Relaxed structures from a DFT study of N on Se's site in ZnSe (F-43m)

They can include metastable forms and reference structures, such as a clean host or a free molecule. Learned potentials proposed many of the starting structures, and made any amorphous part.

A periodic cell (NSe127Zn128, charge -1), relaxed in HSE06:
256
Lattice="-11.402 11.402 11.402 11.402 -11.402 11.402 11.402 11.402 -11.402" pbc="T T T"
Zn 8.56 11.388 -8.561
Se 7.135 9.962 -7.136
Se 12.822 9.968 -7.131
Se 9.976 12.825 -7.127
Se 7.117 15.68 -7.118
Zn 8.572 8.492 -5.76
Zn 17.093 5.703 -5.703
Zn 5.709 11.388 -5.71
Zn 11.403 11.392 -5.703
Zn 8.549 14.25 -5.702
Zn 5.683 17.1 -5.684
Se 7.135 7.117 -4.29
Se 12.822 7.122 -4.285
Se 4.278 9.974 -4.279
Se 9.969 9.951 -4.302
Se 7.122 12.824 -4.278
Se 4.249 15.684 -4.25
Zn 2.867 5.698 -2.868
Zn 8.56 5.692 -2.864
Zn 14.25 5.703 -2.86
Zn 5.709 8.542 -2.865
Zn 11.403 8.549 -2.86
Zn 2.85 11.402 -2.851
Zn 8.553 11.385 -2.868
Zn 5.691 14.25 -2.849
Zn 2.791 17.082 -2.792
Se 9.976 1.425 -1.427
Se 21.378 1.423 -1.425
Se 1.433 4.278 -1.434
Se 7.126 4.276 -1.427
Se 12.826 4.276 -1.427
Se 18.519 4.273 -1.434
Se 4.277 7.129 -1.429
Se 9.976 7.126 -1.428
Se 1.42 9.986 -1.421
Se 7.122 9.975 -1.429
Se 4.266 12.832 -1.421
Se 9.973 12.819 -1.434
Se 7.124 15.678 -1.425
Se 4.261 18.519 -1.416
Se 1.415 21.365 -1.416
Se 1.348 15.697 -1.349
Zn 2.849 2.848 -0.002
Zn 8.547 2.847 -0.001
Zn 14.251 2.849 -0.003
Zn 19.949 2.849 -0.004
Zn 0.003 5.702 -0.004
Zn 5.701 5.702 -0.003
Zn 11.405 5.704 -0.001
Zn 2.848 8.561 -0.002
Zn 8.549 8.551 -0.003
Zn 0.002 11.444 -0.003
Zn 5.691 11.404 -0.002
Zn 2.808 14.249 -0.003
Zn 8.55 14.249 -0.004
Zn 5.687 17.094 0.009
Zn 2.791 19.894 0.021
Zn -0.01 22.79 0.009
Zn -0.289 16.815 0.288
Se 9.976 -1.425 1.425
Se 1.424 1.423 1.425
Se 7.117 1.417 1.422
Se 12.835 1.417 1.428
Se 18.528 1.423 1.425
Se -1.426 4.276 1.425
Se 4.275 4.276 1.425
Se 9.976 4.276 1.425
Se 15.677 4.276 1.425
Se 1.424 7.128 1.425
Se 7.117 7.134 1.428
Se 12.835 7.134 1.422
Se -1.426 9.993 1.425
Se 4.249 10.002 1.432
Se 9.976 9.977 1.425
Se 7.124 12.827 1.425
Se 1.348 12.903 1.444
N -1.426 15.678 1.424
Se 4.259 15.678 1.425
Se 1.348 18.452 1.406
Se -1.426 21.362 1.425
Zn -0.289 14.541 2.561
Zn -2.562 16.814 2.561
Zn 14.269 -0.017 2.848
Zn -0.01 8.565 2.841
Zn 5.683 8.568 2.848
Zn 2.791 11.461 2.829
Zn 5.687 14.261 2.841
Zn 5.691 -2.852 2.852
Zn 11.404 -2.851 2.852
Zn 2.848 -0.009 2.852
Zn 8.549 0 2.853
Zn 0.003 2.849 2.854
Zn 5.701 2.849 2.853
Zn 11.405 2.847 2.851
Zn 17.103 2.848 2.852
Zn -2.855 5.702 2.854
Zn 2.849 5.703 2.852
Zn 8.547 5.704 2.851
Zn 14.251 5.702 2.853
Zn 11.403 8.551 2.853
Zn -2.854 11.444 2.853
Zn 8.548 11.402 2.852
Zn 2.808 17.106 2.853
Zn 0.002 19.911 2.853
Se -1.407 12.904 4.199
Se -4.2 15.697 4.199
Se 1.348 15.658 4.199
Se -1.445 18.452 4.199
Se 9.973 -4.268 4.284
Se 7.122 -1.424 4.279
Se 12.83 -1.427 4.279
Se 4.277 1.422 4.279
Se 9.976 1.425 4.277
Se 15.679 1.422 4.279
Se 1.433 4.273 4.284
Se 7.126 4.276 4.277
Se 12.826 4.276 4.277
Se -1.426 7.128 4.275
Se 4.273 7.129 4.279
Se 9.976 7.126 4.277
Se -4.272 9.986 4.271
Se 1.415 9.991 4.266
Se 7.122 9.978 4.279
Se 4.261 12.836 4.266
Se 9.979 12.819 4.284
Se 7.124 15.678 4.275
Se 4.266 18.524 4.271
Zn -0.022 11.461 5.642
Zn 2.791 14.273 5.642
Zn -5.643 17.082 5.642
Zn 11.404 -5.7 5.7
Zn 2.849 -2.851 5.7
Zn 14.266 -2.86 5.692
Zn 8.553 -2.834 5.718
Zn 5.709 0.009 5.715
Zn 11.403 0.002 5.71
Zn 14.25 2.849 5.71
Zn 2.867 2.853 5.718
Zn 8.56 2.859 5.714
Zn 0.001 5.703 5.7
Zn 5.702 5.703 5.71
Zn 11.392 5.692 5.714
Zn 8.549 8.55 5.71
Zn 14.243 8.542 5.715
Zn -2.853 8.561 5.699
Zn 2.841 8.565 5.692
Zn -5.701 11.402 5.7
Zn 5.686 11.411 5.692
Zn 11.399 11.385 5.718
Zn -2.854 14.249 5.659
Zn 8.548 14.251 5.7
Zn 0.002 17.106 5.658
Se 9.976 -7.126 7.126
Se 7.122 -4.273 7.128
Se 12.83 -4.273 7.124
Se 4.278 -1.422 7.129
Se 1.428 1.422 7.128
Se 7.135 1.434 7.14
Se 12.822 1.43 7.135
Se -1.426 4.276 7.126
Se 9.976 4.276 7.142
Se -4.28 7.129 7.128
Se 1.428 7.129 7.124
Se 7.13 7.122 7.135
Se 12.817 7.117 7.14
Se -7.13 9.974 7.129
Se -1.419 10.002 7.1
Se 4.272 9.98 7.123
Se -4.272 12.832 7.117
Se 1.415 12.836 7.112
Se 7.122 12.824 7.124
Se -7.101 15.684 7.1
Se -1.426 15.678 7.11
Se 4.249 15.671 7.1
Se 9.969 -1.4 7.152
Se 4.301 4.269 7.152
Se 9.983 9.951 7.152
Zn -0.003 8.568 8.534
Zn -2.853 11.404 8.542
Zn 2.841 11.411 8.537
Zn -5.7 14.251 8.542
Zn -0.01 14.261 8.538
Zn 5.683 14.255 8.534
Zn 8.549 -5.699 8.552
Zn 5.709 -2.837 8.56
Zn 11.403 -2.841 8.553
Zn 2.864 0.009 8.56
Zn 8.572 0.059 8.61
Zn 0.002 2.849 8.552
Zn 11.404 2.847 8.593
Zn 5.759 2.871 8.61
Zn -2.854 5.702 8.552
Zn 2.859 5.703 8.553
Zn 8.548 5.704 8.593
Zn -5.716 8.542 8.56
Zn 11.38 8.493 8.61
Zn 5.701 8.551 8.552
Zn -8.561 11.388 8.56
Zn 8.549 11.393 8.553
Se 4.277 -4.273 9.973
Se 9.976 -4.274 9.977
Se 1.428 -1.424 9.973
Se 7.135 -1.411 9.986
Se 4.289 1.434 9.986
Se 1.426 4.276 9.977
Se -1.423 7.134 9.968
Se 4.284 7.122 9.981
Se -4.28 9.975 9.973
Se 1.428 9.978 9.973
Se 7.13 9.968 9.981
Se -7.129 12.824 9.973
Se 4.273 12.824 9.973
Se 9.957 1.501 10.053
Se 7.202 4.256 10.053
Se 9.995 7.05 10.052
Zn 5.701 -5.699 11.4
Zn 2.867 -2.834 11.404
Zn 8.56 -2.837 11.411
Zn 0.002 0 11.4
Zn 5.759 0.059 11.423
Zn 2.863 2.859 11.411
Zn 0 5.704 11.398
Zn 5.743 5.704 11.399
Zn 2.859 8.549 11.4
Zn 8.548 8.509 11.399
Zn -2.854 8.551 11.4
Zn -5.719 11.385 11.404
Zn 0.001 11.402 11.399
Zn 5.702 11.393 11.4
Zn 8.839 3.139 11.69
Se 7.126 -4.274 12.827
Se 4.301 -1.4 12.82
Se 1.426 1.425 12.827
Se 7.202 1.502 12.808
Se -1.426 4.276 12.827
Se 4.291 4.276 12.827
Se -4.278 7.126 12.827
Se 1.426 7.126 12.827
Se 7.202 7.05 12.846
Se -7.153 9.951 12.82
Se 4.301 9.951 12.834
Zn 2.863 5.692 14.243
Zn 5.759 8.492 14.231
Zn 5.702 -2.841 14.254
Zn 2.859 0.002 14.254
Zn 0 2.847 14.256
Zn 5.742 2.847 14.255
Zn -2.852 5.705 14.256
Se 4.273 -4.273 15.681
Se 1.428 -1.427 15.681
Se 4.284 1.43 15.673
Se 1.426 4.276 15.677
Se 4.289 7.117 15.668
Zn 2.859 2.849 17.101
Se 1.428 1.422 18.53
Zn 0.001 2.848 19.954

A periodic cell (NSe127Zn128, charge -1), relaxed in DD-r2SCAN (15.6% exact exchange):
256
Lattice="-11.3277 11.3277 11.3277 11.3277 -11.3277 11.3277 11.3277 11.3277 -11.3277" pbc="T T T"
Zn 8.503 11.315 -8.504
Se 7.087 9.898 -7.088
Se 12.738 9.903 -7.084
Se 9.91 12.742 -7.079
Se 7.07 15.578 -7.071
Zn 16.981 5.665 -5.665
Zn 8.515 8.437 -5.722
Zn 14.158 8.495 -5.664
Zn 5.671 11.314 -5.672
Zn 11.328 11.318 -5.665
Zn 8.493 14.157 -5.663
Zn 5.645 16.989 -5.646
Se 7.087 7.071 -4.261
Se 12.737 7.075 -4.256
Se 9.903 9.886 -4.273
Se 4.249 9.909 -4.25
Se 7.075 12.741 -4.249
Se 4.221 15.583 -4.222
Zn 2.848 5.662 -2.849
Zn 8.503 5.655 -2.844
Zn 14.156 5.665 -2.841
Zn 5.671 8.487 -2.845
Zn 11.328 8.494 -2.841
Zn 2.83 11.329 -2.831
Zn 8.497 11.31 -2.849
Zn 5.653 14.158 -2.829
Zn 2.772 16.971 -2.773
Se 9.911 1.416 -1.417
Se 21.238 1.414 -1.416
Se 7.079 4.248 -1.417
Se 12.742 4.248 -1.417
Se 18.398 4.245 -1.424
Se 1.423 4.251 -1.424
Se 4.248 7.083 -1.418
Se 9.91 7.08 -1.417
Se 1.41 9.921 -1.41
Se 7.075 9.91 -1.418
Se 4.238 12.749 -1.41
Se 9.908 12.735 -1.424
Se 7.077 15.576 -1.415
Se 4.233 18.399 -1.407
Se 1.406 21.226 -1.407
Se 1.339 15.595 -1.34
Zn 11.328 0.001 -0.002
Zn 2.831 2.83 -0.001
Zn 8.491 2.828 0
Zn 14.158 2.83 -0.002
Zn 19.818 2.831 -0.003
Zn 0.003 5.665 -0.003
Zn 5.663 5.666 -0.002
Zn 11.33 5.668 0
Zn 2.829 8.505 -0.001
Zn 8.493 8.495 -0.002
Zn 5.654 11.33 -0.001
Zn 0.001 11.37 -0.002
Zn 2.789 14.157 -0.002
Zn 8.494 14.156 -0.003
Zn 5.65 16.983 0.009
Zn 2.772 19.765 0.021
Zn -0.01 22.642 0.009
Zn -0.286 16.706 0.286
Se 9.911 -1.416 1.416
Se 1.415 1.414 1.416
Se 7.07 1.408 1.413
Se 12.751 1.408 1.419
Se 18.406 1.414 1.417
Se -1.417 4.248 1.416
Se 4.247 4.248 1.416
Se 9.911 4.248 1.416
Se 15.574 4.248 1.416
Se 1.415 7.082 1.417
Se 7.07 7.088 1.419
Se 12.751 7.088 1.413
Se -1.417 9.927 1.416
Se 4.221 9.938 1.424
Se 9.91 9.912 1.416
Se 7.077 12.744 1.417
Se 1.339 12.82 1.436
N -1.417 15.576 1.416
Se 4.231 15.576 1.417
Se 1.339 18.332 1.397
Se -1.417 21.224 1.417
Zn -0.286 14.446 2.547
Zn -2.547 16.706 2.547
Zn 5.653 -2.834 2.834
Zn 11.329 -2.832 2.834
Zn 2.829 -0.01 2.834
Zn 8.493 0 2.835
Zn 14.176 -0.017 2.83
Zn 0.002 2.831 2.836
Zn 5.663 2.83 2.835
Zn 11.33 2.828 2.833
Zn 16.991 2.83 2.834
Zn -2.837 5.665 2.836
Zn 2.831 5.666 2.834
Zn 8.491 5.668 2.833
Zn 14.158 5.666 2.835
Zn -0.01 8.509 2.824
Zn 5.646 8.513 2.83
Zn 11.328 8.496 2.835
Zn 8.492 11.328 2.834
Zn -2.835 11.37 2.835
Zn 2.772 11.386 2.812
Zn 5.65 14.168 2.824
Zn 2.789 16.994 2.835
Zn 0.001 19.782 2.835
Se 9.91 1.416 4.25
Se 7.079 4.248 4.25
Se 12.742 4.248 4.25
Se -1.417 7.082 4.248
Se 9.911 7.08 4.25
Se -4.244 9.921 4.243
Se 1.406 9.926 4.24
Se -1.397 12.82 4.173
Se 4.233 12.753 4.24
Se -4.173 15.595 4.173
Se 1.339 15.556 4.173
Se 7.077 15.575 4.248
Se -1.437 18.332 4.173
Se 4.238 18.403 4.244
Se 9.908 -4.239 4.257
Se 7.075 -1.415 4.251
Se 12.745 -1.417 4.252
Se 4.248 1.413 4.251
Se 15.576 1.413 4.252
Se 1.423 4.245 4.257
Se 4.245 7.083 4.252
Se 7.076 9.913 4.252
Se 9.913 12.735 4.257
Zn -0.022 11.387 5.606
Zn -2.835 14.158 5.623
Zn 2.772 14.18 5.606
Zn -5.606 16.971 5.605
Zn 0.001 16.994 5.623
Zn 11.329 -5.662 5.664
Zn 8.497 -2.815 5.682
Zn 14.172 -2.841 5.656
Zn 5.671 0.009 5.678
Zn 11.328 0.002 5.674
Zn 2.848 2.834 5.682
Zn 8.503 2.841 5.677
Zn 14.156 2.83 5.674
Zn 0.001 5.667 5.664
Zn 5.665 5.665 5.673
Zn 11.318 5.656 5.677
Zn -2.835 8.505 5.662
Zn 2.822 8.51 5.656
Zn 8.493 8.494 5.674
Zn 14.15 8.487 5.678
Zn -5.664 11.329 5.663
Zn 5.649 11.337 5.656
Zn 11.324 11.311 5.681
Zn 8.492 14.158 5.664
Se 9.91 -7.08 7.08
Se 7.075 -4.245 7.082
Se 12.745 -4.244 7.079
Se 4.249 -1.414 7.083
Se 9.903 -1.39 7.106
Se 1.418 1.412 7.082
Se 7.087 1.425 7.094
Se 12.738 1.421 7.09
Se -1.417 4.248 7.08
Se 4.273 4.241 7.106
Se 9.911 4.248 7.096
Se -4.252 7.083 7.082
Se 1.418 7.083 7.079
Se 7.084 7.075 7.089
Se 12.734 7.071 7.094
Se -7.083 9.91 7.082
Se -1.41 9.938 7.055
Se 4.244 9.914 7.078
Se 9.918 9.886 7.106
Se -4.244 12.749 7.071
Se 7.076 12.74 7.079
Se 1.406 12.753 7.067
Se -7.055 15.583 7.054
Se -1.417 15.576 7.065
Se 4.221 15.569 7.055
Zn 11.328 -8.498 8.496
Zn 8.493 -5.662 8.496
Zn 5.671 -2.818 8.505
Zn 11.328 -2.822 8.498
Zn 2.844 0.008 8.505
Zn 0.001 2.83 8.497
Zn 11.329 2.83 8.538
Zn -2.836 5.665 8.497
Zn 2.84 5.665 8.498
Zn 8.493 5.666 8.538
Zn -5.679 8.487 8.505
Zn -0.004 8.513 8.479
Zn 5.664 8.495 8.497
Zn -8.506 11.314 8.505
Zn -2.835 11.33 8.487
Zn 2.822 11.337 8.483
Zn 8.493 11.318 8.498
Zn -5.663 14.158 8.487
Zn -0.01 14.169 8.483
Zn 5.645 14.162 8.479
Zn 8.515 0.059 8.555
Zn 5.721 2.853 8.555
Zn 11.306 8.437 8.555
Se 4.248 -4.245 9.909
Se 9.91 -4.246 9.912
Se 1.417 -1.415 9.909
Se 7.087 -1.402 9.921
Se 4.26 1.425 9.921
Se 1.416 4.248 9.912
Se -1.414 7.088 9.904
Se 4.256 7.075 9.917
Se -4.252 9.911 9.909
Se 1.418 9.913 9.909
Se 7.084 9.903 9.917
Se -7.082 12.741 9.908
Se 4.245 12.74 9.909
Se 9.891 1.492 9.988
Se 7.155 4.228 9.988
Se 9.931 7.004 9.988
Zn 5.663 -5.661 11.326
Zn 2.848 -2.815 11.33
Zn 8.503 -2.819 11.337
Zn 0.001 0 11.327
Zn 5.721 0.059 11.349
Zn 2.843 2.84 11.337
Zn 0 5.668 11.325
Zn 5.705 5.666 11.326
Zn -2.836 8.495 11.326
Zn 2.84 8.494 11.327
Zn 8.492 8.454 11.326
Zn -5.682 11.311 11.33
Zn 5.665 11.318 11.327
Zn 8.78 3.118 11.614
Se 7.078 -4.246 12.744
Se 4.272 -1.39 12.737
Se 1.416 1.416 12.744
Se 7.154 1.492 12.724
Se -1.417 4.248 12.744
Se 4.262 4.248 12.744
Se -4.251 7.08 12.744
Se 1.416 7.08 12.744
Se -7.107 9.886 12.737
Se 7.155 7.004 12.764
Se 4.273 9.886 12.751
Zn 5.721 8.437 14.14
Zn 5.665 -2.822 14.162
Zn 2.84 0.002 14.162
Zn -0.001 2.828 14.164
Zn 5.704 2.83 14.162
Zn -2.834 5.667 14.164
Zn 2.844 5.655 14.152
Se 4.245 -4.244 15.579
Se 1.418 -1.417 15.579
Se 4.256 1.421 15.571
Se 1.416 4.248 15.576
Se 4.261 7.071 15.567
Zn 2.84 2.83 16.99
Se 1.418 1.413 18.409

A periodic cell (NSe127Zn128, charge -1), relaxed in r2SCAN:
256
Lattice="-11.333 11.333 11.333 11.333 -11.333 11.333 11.333 11.333 -11.333" pbc="T T T"
Zn 8.508 11.32 -8.508
Se 7.091 9.903 -7.092
Se 12.744 9.907 -7.088
Se 9.916 12.748 -7.083
Se 7.074 15.586 -7.074
Zn 16.99 5.668 -5.668
Zn 8.52 8.441 -5.725
Zn 5.675 11.319 -5.675
Zn 11.334 11.324 -5.668
Zn 8.498 14.164 -5.667
Zn 5.649 16.997 -5.649
Se 7.091 7.074 -4.263
Se 12.744 7.078 -4.259
Se 4.252 9.914 -4.252
Se 9.909 9.891 -4.276
Se 7.079 12.747 -4.251
Se 4.223 15.59 -4.224
Zn 2.85 5.664 -2.85
Zn 8.501 11.316 -2.85
Zn 8.508 5.658 -2.846
Zn 14.164 5.668 -2.842
Zn 5.675 8.491 -2.847
Zn 11.334 8.498 -2.842
Zn 2.832 11.334 -2.832
Zn 5.657 14.165 -2.831
Zn 2.774 16.979 -2.775
Se 9.916 1.417 -1.418
Se 12.749 4.25 -1.418
Se 18.407 4.247 -1.425
Se 1.425 4.253 -1.425
Se 7.083 4.25 -1.418
Se 4.251 7.087 -1.419
Se 9.916 7.083 -1.418
Se 1.411 9.926 -1.411
Se 7.079 9.915 -1.419
Se 9.913 12.741 -1.425
Se 4.24 12.755 -1.411
Se 4.236 18.407 -1.408
Se 1.407 21.236 -1.407
Se 1.34 15.603 -1.34
Zn 11.334 0 -0.002
Zn 2.832 2.831 -0.001
Zn 8.496 2.83 -0.001
Zn 14.165 2.832 -0.002
Zn 19.829 2.832 -0.003
Zn 0.003 5.667 -0.003
Zn 5.666 5.668 -0.002
Zn 11.336 5.67 -0.001
Zn 2.831 8.509 -0.001
Zn 8.498 8.499 -0.002
Zn 5.657 11.335 -0.001
Zn 0.002 11.375 -0.002
Zn 2.791 14.164 -0.002
Zn 8.498 14.163 -0.003
Zn 5.653 16.991 0.009
Zn 2.774 19.774 0.021
Zn -0.009 22.653 0.009
Zn -0.285 16.715 0.285
Se 9.916 -1.417 1.417
Se 1.416 1.415 1.417
Se 7.074 1.408 1.414
Se 12.758 1.408 1.42
Se 18.416 1.415 1.417
Se -1.417 4.25 1.417
Se 4.249 4.25 1.417
Se 15.582 4.25 1.417
Se 9.916 4.25 1.417
Se 1.416 7.085 1.417
Se 7.074 7.092 1.42
Se 12.758 7.092 1.414
Se -1.417 9.933 1.417
Se 4.223 9.942 1.424
Se 9.916 9.916 1.417
Se 7.081 12.75 1.417
Se 1.34 12.826 1.437
N -1.417 15.583 1.417
Se 4.233 15.583 1.417
Se 1.34 18.34 1.397
Se -1.417 21.233 1.417
Zn -0.285 14.451 2.549
Zn -2.549 16.715 2.549
Zn 5.657 -2.835 2.835
Zn 11.335 -2.834 2.835
Zn 2.831 -0.009 2.835
Zn 8.498 0 2.836
Zn 14.183 -0.017 2.831
Zn 0.003 2.832 2.837
Zn 5.666 2.832 2.836
Zn 11.336 2.83 2.834
Zn 16.999 2.831 2.835
Zn -2.837 5.667 2.837
Zn 2.832 5.669 2.835
Zn 8.496 5.67 2.834
Zn 14.165 5.668 2.836
Zn -0.009 8.513 2.825
Zn 5.649 8.517 2.831
Zn 11.334 8.499 2.836
Zn 8.497 11.333 2.835
Zn -2.836 11.375 2.836
Zn 2.774 11.391 2.813
Zn 5.653 14.175 2.825
Zn 2.791 17.002 2.836
Zn 0.002 19.791 2.836
Se -1.417 7.085 4.25
Se -4.245 9.926 4.245
Se 1.407 9.93 4.241
Se -1.397 12.826 4.174
Se 4.236 12.759 4.241
Se -4.174 15.603 4.174
Se 1.34 15.563 4.174
Se -1.437 18.34 4.174
Se 4.24 18.411 4.245
Se 9.913 -4.241 4.259
Se 7.079 -1.415 4.253
Se 12.752 -1.418 4.254
Se 4.251 1.413 4.253
Se 9.916 1.417 4.252
Se 15.584 1.414 4.254
Se 1.424 4.247 4.259
Se 7.083 4.25 4.252
Se 12.749 4.25 4.252
Se 4.248 7.086 4.254
Se 9.916 7.083 4.252
Se 7.08 9.918 4.254
Se 9.919 12.741 4.259
Se 7.081 15.583 4.25
Zn -0.021 11.391 5.608
Zn -2.836 14.164 5.625
Zn 2.774 14.187 5.608
Zn -5.609 16.979 5.608
Zn 0.002 17.002 5.625
Zn 11.335 -5.665 5.666
Zn 2.832 -2.834 5.666
Zn 8.501 -2.816 5.684
Zn 14.179 -2.842 5.658
Zn 5.675 0.009 5.68
Zn 11.334 0.002 5.676
Zn 2.85 2.836 5.684
Zn 8.508 2.842 5.68
Zn 14.164 2.832 5.676
Zn 0.001 5.669 5.666
Zn 5.668 5.668 5.676
Zn 11.324 5.658 5.68
Zn -2.835 8.509 5.665
Zn 2.824 8.513 5.658
Zn 8.498 8.498 5.676
Zn 14.157 8.491 5.68
Zn -5.666 11.334 5.666
Zn 5.652 11.342 5.658
Zn 11.33 11.316 5.684
Zn 8.497 14.165 5.666
Se 9.916 -7.083 7.083
Se 7.079 -4.247 7.085
Se 12.752 -4.246 7.082
Se 4.252 -1.414 7.086
Se 9.909 -1.391 7.109
Se 1.419 1.413 7.085
Se 7.091 1.426 7.097
Se 12.744 1.422 7.093
Se -1.417 4.25 7.083
Se 4.275 4.243 7.109
Se 9.916 4.25 7.099
Se -4.253 7.087 7.085
Se 1.419 7.086 7.082
Se 7.088 7.078 7.093
Se 12.74 7.074 7.097
Se -7.086 9.914 7.086
Se -1.41 9.942 7.058
Se 4.247 9.919 7.081
Se 9.923 9.891 7.109
Se 7.08 12.746 7.082
Se -4.245 12.755 7.074
Se 1.407 12.759 7.07
Se -7.058 15.59 7.058
Se -1.417 15.583 7.067
Se 4.223 15.576 7.058
Zn 11.334 -8.502 8.5
Zn 8.498 -5.664 8.5
Zn 5.675 -2.82 8.509
Zn 11.334 -2.824 8.502
Zn 2.846 0.009 8.509
Zn 0.002 2.832 8.5
Zn 11.335 2.831 8.542
Zn -2.836 5.668 8.5
Zn 2.842 5.668 8.502
Zn 8.497 5.669 8.542
Zn -5.681 8.491 8.509
Zn -0.003 8.517 8.483
Zn 5.667 8.499 8.501
Zn -8.509 11.319 8.509
Zn -2.835 11.335 8.491
Zn 2.824 11.342 8.486
Zn 8.498 11.324 8.502
Zn -5.665 14.165 8.491
Zn -0.009 14.175 8.487
Zn 5.649 14.169 8.483
Zn 8.52 0.058 8.558
Zn 5.724 2.854 8.558
Zn 11.312 8.441 8.558
Se 9.916 -9.918 9.917
Se 4.251 -4.247 9.913
Se 9.916 -4.248 9.917
Se 1.419 -1.415 9.913
Se 7.091 -1.403 9.926
Se 4.263 1.426 9.926
Se 1.418 4.25 9.917
Se -4.252 4.25 9.917
Se -1.414 7.092 9.908
Se 4.259 7.078 9.922
Se -4.253 9.915 9.913
Se 1.419 9.918 9.914
Se 7.088 9.907 9.922
Se -7.085 12.747 9.913
Se 4.248 12.746 9.914
Se 9.896 1.493 9.993
Se 7.159 4.23 9.993
Se 9.936 7.007 9.993
Zn 5.666 -5.664 11.332
Zn 2.85 -2.816 11.335
Zn 8.508 -2.82 11.342
Zn 0.002 0 11.332
Zn 2.846 2.842 11.342
Zn 0 5.67 11.33
Zn 5.707 5.669 11.331
Zn -2.836 8.499 11.332
Zn 2.842 8.498 11.332
Zn 8.497 8.458 11.331
Zn -5.684 11.316 11.336
Zn 5.668 11.324 11.332
Zn 5.724 0.058 11.354
Zn 8.784 3.118 11.618
Se 7.083 -4.248 12.75
Se 4.275 -1.391 12.743
Se 1.418 1.417 12.75
Se 7.159 1.493 12.73
Se -1.417 4.25 12.75
Se 4.265 4.25 12.75
Se -4.252 7.083 12.75
Se -7.11 9.891 12.743
Se 7.159 7.007 12.77
Se 1.418 7.083 12.75
Se 4.275 9.891 12.757
Zn 5.724 8.441 14.146
Zn 5.668 -2.824 14.168
Zn 2.842 0.002 14.168
Zn 0 2.83 14.17
Zn 5.707 2.831 14.169
Zn -2.835 5.67 14.17
Zn 2.846 5.658 14.158
Se 4.248 -4.246 15.586
Se 1.42 -1.418 15.586
Se 4.259 1.422 15.578
Se 1.418 4.25 15.583
Se 4.263 7.074 15.574
Zn 2.842 2.832 16.998
Se 1.42 1.414 18.418
